Computed values

Within DFT (r2SCAN), substitutional iron on the strontium site in cubic SrTiO3 (Pm-3m, No. 221) is found to have a m_loc(Fe), q = 0, PAW-sphere projection of 3.62 μB and a m_loc(Fe), q = -1, PAW-sphere projection of 3.32 μB.
Within DFT (r2SCAN), substitutional iron on the aluminum site in ScAl7N8 (Cm, No. 8) (chemically ordered alloy, 2a site, 4 N neighbors, mean bond length 1.91 Å) is found to have a m_loc(Fe), q = +3, PAW-sphere projection of 1.71 μB, a m_loc(Fe), q = +2, PAW-sphere projection of 2.62 μB, a m_loc(Fe), q = +1, PAW-sphere projection of 3.32 μB, a m_loc(Fe), q = 0, PAW-sphere projection of 3.87 μB, a m_loc(Fe), q = -1, PAW-sphere projection of 3.41 μB and a m_loc(Fe), q = -2, PAW-sphere projection of 2.94 μB.
Substitutional iron on the germanium site in cristobalite-like GeSe2 (I-42d, No. 122) was studied in r²SCAN+rVV10, where its m_loc(Fe), q = -1, PAW-sphere projection equals 3.63 μB and its m_loc(Fe), q = -2, PAW-sphere projection equals 3.33 μB.
Within DFT (r2SCAN), substitutional iron on the indium site in w-InN is found to have a m_loc(Fe), q = +1, PAW-sphere projection of 3.55 μB and a m_loc(Fe), q = 0, PAW-sphere projection of 3.87 μB.
Fe on Al's site in wurtzite AlN (P63mc) was studied in DFT (r2SCAN), where its m_loc(Fe), q = 0, PAW-sphere projection equals 3.90 μB and its m_loc(Fe), q = -1, PAW-sphere projection equals 3.42 μB.